r2SCAN with HSE06 band edges gives the Bi_Pb defect in macedonite (PTO) (remark: a further charge may be stable; this method missed its lab check) a maximum stable charge state of 1 e and a lowest value of q among the stable charge states of 0.00 e.
HSE06 predicts that the Mn_i defect in beta-silicon nitride (remark: a lower state may be missing; this method missed its lab check) has a maximum stable charge state of 2 e.
r2SCAN+rVV10 with HSE06 band edges gives the Ru_Mo defect in rhombohedral molybdenum disulphide (remark: a charge may not be stable) a maximum stable charge state of 2 e.
DD-RSH-CAM predicts that interstitial P in HfO2 [Pca21] (remark: a lower state may be missing; this method missed its lab check) has a maximum stable charge state of 5 e and a lowest value of q among the stable charge states of -3 e.
HSE06 predicts that interstitial Ru in diamond cubic Si [Fd-3m] (remark: a lower state may be missing; this method missed its lab check) has a maximum stable charge state of 1 e.
DD-RSH-CAM predicts that the La_In defect in bixbyite indium(III) oxide [Ia-3] (Wyckoff position 24d, coordinated by 6 O at an average distance of 2.19 Å) (remark: the carriers may be the host's own; a charge may not be stable) has a maximum stable charge state of 2 e.
r2SCAN with HSE06 band edges predicts that the Al_i defect in rutile magnesium fluoride [P42/mnm] (remark: a lower state may be missing; a further charge may be stable) has a maximum stable charge state of 3 e and a lowest value of q among the stable charge states of 1 e.
DD-RSH-CAM predicts that the Hf_Ge defect in α-germanium monotelluride [R3m] (remark: a further charge may be stable; this method missed its lab check) has a maximum stable charge state of 2 e and a lowest value of q among the stable charge states of 0.00 e.